First-principles data

* trigonal AsSeI [P3m1]: an independent-particle absorption spectrum (r²SCAN+rVV10, shifted to HSE06's gap) limiting solar efficiency of a film 100 nm thick 26.1 %, birefringence at 589 nm 1.262, refractive index at 589 nm 4.87, theoretical height of the onset of absorption above the band gap 0.03 eV
* orthorhombic Ba$_{3}$NbAs$_{3}$Se [Pnma]: an independent-particle absorption spectrum (r²SCAN+rVV10, shifted to HSE06's gap) limiting solar efficiency of a film 100 nm thick 19.8 %, birefringence at 589 nm 0.597, refractive index at 589 nm 4.13, theoretical height of the onset of absorption above the band gap 0.26 eV
* rhombohedral SnSbTe$_{2}$Cl [R3m]: an independent-particle absorption spectrum (r²SCAN+rVV10, shifted to HSE06's gap) limiting solar efficiency of a film 100 nm thick 30.0 %, birefringence at 589 nm 1.149, refractive index at 589 nm 5.59, theoretical height of the onset of absorption above the band gap 0.02 eV
* rhombohedral Ge$_{2}$SbTe$_{3}$Cl [R3m]: an independent-particle absorption spectrum (r²SCAN+rVV10, shifted to HSE06's gap) limiting solar efficiency of a film 100 nm thick 28.1 %, birefringence at 589 nm 1.901, refractive index at 589 nm 5.35, theoretical height of the onset of absorption above the band gap 0.05 eV